Computed values

Within GGA-PBEsol, TaNb2VN4 (P3m1, no. 156) (remark: without LO-TO splitting) is found to have a top optical phonon of 635 cm⁻¹.
Within r²SCAN, ordered Cd0.5Zn0.5SnO3 (R3, no. 146) (remark: without LO-TO splitting) is found to have a top optical phonon of 629 cm⁻¹.